Simulation summary

Calculations on Al$_{3}$As$_{10}$Ga$_{2}$In$_{5}$ (Pm, No. 6) with PBEsol yield an In$_{4}$GaAs$_{5}$–Al$_{4}$GaAs$_{5}$ mixing energy (R3m endmembers as reference) of 6.254 meV per atom.